Calculations on a surface Ru atom (bonded to 9 Ru, and to O and C of the adsorbate; 1.2 Å below the adsorbate-free surface's top heavy atom; one of 3 alike) beside intact adsorbed tricarbonyl(1,3-cyclohexadiene)ruthenium on Ru(0001) with a quarter monolayer of atomic oxygen adsorbed at hcp hollows in a (2×2) arrangement (surface coverage 0.99 nm⁻²) with r2SCAN ΔSCF on r2SCAN+rVV10 geometries (remark: its lab check passed, but had no case like this) yield a core-level Ru 3d5/2 binding energy (from the Fermi level, calibrated to one measured line) of 279.83 eV, a core-level Ru 3d5/2 binding-energy shift (relative to the substrate's own line) of -0.17 eV, an initial-state part of the Ru 3d5/2 shift (relative to the substrate's own line) of -0.15 eV and a final-state (screening) part of the Ru 3d5/2 shift (relative to the substrate's own line) of -0.02 eV. Calculations on a surface Ru atom (bonded to 6 Al and 4 Ru, and to Zn of the adsorbate; level with the adsorbate-free surface's top heavy atom; one of 2 alike) beside reacted ZnEt2 (split into C2H5Zn (on Ru) and C2H5 (on Ru)) on clean RuAl(110) slab (surface coverage 1.00 nm⁻²) with r2SCAN ΔSCF on r2SCAN+rVV10 geometries (remark: its lab check passed, but had no case like this; its calibration, in a metal, may not carry over; other products may be lower) yield a core-level Ru 3d5/2 binding energy (from the Fermi level, calibrated to one measured line) of 278.52 eV. Calculations on a Ru atom (in a molecule with no bond to the surface; bonded to 10 C) of intact adsorbed (benzene)(1,3-cyclohexadiene)ruthenium on (101) face of alpha-cristobalite SiO<sub>2</sub> carrying 4.9 hydroxyls per square nanometre as single silanols (surface coverage 0.61 nm⁻²) with HSE06 ΔSCF on r2SCAN+rVV10 geometries (remark: its lab check passed, but had no case like this; its calibration, in a metal, may not carry over; less sure for a transition metal in a compound) yield a core-level Ru 3d5/2 binding energy (from the vacuum level of the adsorbate-free surface, calibrated to one measured line) of 285.42 eV.